Simulation summary

| Crystal | System | Theory | Remark | E_seg at the most stable site (reference: most stable site in bulk Cu, negative = bound) [eV] |
|---|---|---|---|---|
| Zn-decorated Σ13 [001](510) symmetrical tilt boundary in fcc copper | 1.02 at/nm² of solute | DFT-r2SCAN | this method missed its lab check | -0.21 |